Simulation summary

Crystal  Symmetry  Theory  Remark  Directional harmonic mean hole mass ⟨1/mh*⟩⁻¹ [mₑ]
RbCdP  P-6m2  DFT (LDA)  -  0.196
CaZnMo2O8  I-4  DFT (LDA)  doubtful  2.023